First-principles data

gaseous BiOF, name: fluorooxobismuth / ωB97X-D3(BJ) / Bi-O distance: 1.867 Å / Bi-F distance: 2.021 Å / F-Bi-O angle: 101 degrees
gaseous Bi(OH) / PBE0-D3(BJ) / Bi-O distance (centre to ligand): 2.073 Å / intrinsic atomic orbital charge on the central Bi: 0.46 e / Bader charge on the central Bi: 0.58 e